With DFT-r2SCAN, we obtain for an O atom (bonded to 3 In and 1 Zn; 3.80 Å from the defect) at an O vacancy holding one H (charge +1; as H on metal; the missing O was bonded to 2 In and 1 Zn; nearest metals In at 2.0 Å, In at 2.1 Å, Zn at 2.2 Å, Zn at 3.1 Å and Ga at 3.2 Å) in low-density a-InGaZnO4 (ρ = 5.24 g/cm³) (remark: not checked against measurements; a learned potential made the glass; without the cell's charged background, about 0.2 eV higher per unit of positive charge; with the core hole its sign may differ) an initial-state chemical shift of the O 1s binding energy from its mean in the defect-free film of -0.18 eV and an O 1s BE shift (initial state only, same atom, defective minus pristine) of 0.10 eV. Calculations on the etch step *Hf + *NH2 + HF(g) + NH3(g) → *Hf-F + NH3(g) + NH3(g) (HF turning NH2 into NH3, with NH3 as the proton's relay) on aminated monoclinic HfO2(001), with 3.8 bridging NH2 and 3.8 bridging OH per nm² (1.06 nm² supercell) with transition-state theory on HSE06-D3(BJ)//r²SCAN+rVV10 (remark: not checked against measurements; a lower path may exist; the products lie above the transition state; the surface is metastable, as it has a lower form) yield a base-10 logarithm of the forward rate constant in s⁻¹ at 25 °C, with the adsorbed state as the initial state of 10.8, a base-10 logarithm of the forward rate constant in s⁻¹ at 250 °C, with the adsorbed state as the initial state of 11.5 and a base-10 logarithm of the forward rate constant in s⁻¹ at 600 °C, with the adsorbed state as the initial state of 11.8. Calculations on Ru(cyclo[C(C(CH3)2)CHCHC(CH3)CHCH])(tmm) adsorbed on Ru(0001) (tmm: trimethylenemethane) with RPBE//rev-vdW-DF2 (remark: the same calculation in rev-vdW-DF2 missed its lab check) yield a formation energy w.r.t. Ru(s) + CH4(g) + H2(g) of 15.66 eV. With r²SCAN on HSE06 geometries, we obtain for a F–F defect pair (F_O–F_O) in quartz (silicon(IV) oxide) (space group P3221, No. 154) (charge -1, spin 1/2, about C1 symmetry, nucleus: Si with 1 F at 1.65 Å, 2 O at 1.70 Å and 1 Si at 2.35 Å, part of the defect and with the most spin) (remark: this charge is never the stable one) a Voronoi spin population of the atom of 0.433 electrons. With PBEsol on r²SCAN geometries, we obtain for glide by [001] on the (110) slip plane of cubic cobalt monoaluminide (CoAl) (space group Pm-3m, No. 221) (remark: not checked against measurements) an unstable stacking fault energy γ_usf with relaxation only normal to the slip plane of 1990 mJ/m². Calculations on the Si-terminated fluorite CoSi2(111) / C54 TiSi2(001) junction (layers listed bottom to top, 7:4 surface-cell match, strain up to 2.3%, close-packed rows of each crystal rotated 10° from those of the previous one, a < b < c setting) with DFT-r2SCAN (remark: this method missed its lab check; an idealized interface) yield a work of adhesion (WoA) at the bottom CoSi2/top TiSi2 interface of 2.46 J/m^2. Calculations on a gain peak (mostly the Si-H stretch of SiH bonded to three Si) in the infrared difference spectrum (after less before, reacting groups only, field normal to the surface, 20 cm-1 line width) of the step BH3(g) + H* → BH2* + H2(g) (at a surface Ge atom next to Si) on H-terminated Si(001)-(2×1) (2.4 nm² surface cell) with r²SCAN+rVV10 (remark: not checked against measurements; this method's intensities are noisy on Si and Ge, and weak ones by twofold or more; the product may have lower forms) yield a height-matched single-line IR intensity gained per simulation cell of 10 km/mol. Calculations on the reaction [C6H5N3]* + Mo(CO)6 → [C6H5N3]Mo(CO)5* + CO at a full inhibitor layer of benzotriazole (bound by benzotriazole → C6H5N3*; 2.0 per nm²) on clean W(110) (1.48 nm² periodic slab, gas held at 10 Pa) with transition-state theory on rev-vdW-DF2//r²SCAN+rVV10 (remark: not checked against measurements; with estimated vibrations) yield a log10 of the net turnover frequency in s⁻¹ at 150 °C, neglecting competing reactions of -12.4, a log10 of the net turnover frequency in s⁻¹ at 250 °C, neglecting competing reactions of -10.5 and a log10 of the net turnover frequency in s⁻¹ at 350 °C, neglecting competing reactions of -9.2. With PBE0-D3(BJ)//ωB97X-D3(BJ), we obtain for the gas-phase dissociative ionization e⁻ + InMe3(NMe3) → InMe2(NMe3) + CH3⁺ + 2 e⁻ (remark: not checked against measurements) a reaction threshold energy from thermochemistry at 0 K of 12.73 eV. Calculations on an O atom (bonded to 1 In and 2 Ga; 2.56 Å from the defect) at an O vacancy (charge +2; the missing O was bonded to 1 In and 2 Ga; nearest metals Ga at 1.8 Å, Ga at 2.2 Å, In at 2.7 Å, Ga at 3.5 Å and Ga at 3.5 Å) in amorphous In-Ga oxide (In:Ga = 1:2) with LAK on r²SCAN geometries (remark: such values missed their lab check; a learned potential made the glass; includes a lasting rearrangement of the glass) yield a ¹⁷O quadrupolar coupling constant C_Q of 5.71 MHz. With r²SCAN-D4//ωB97X-D3(BJ), we obtain for the product complex of the gas-phase ligand exchange GeCl4 + Al(N(CH3)2)3 → GeCl3N(CH3)2 + Al(N(CH3)2)2Cl (singlet spin state) (remark: not checked against measurements) a ΔH_298 with respect to the isolated reactants of -164.7 kJ/mol.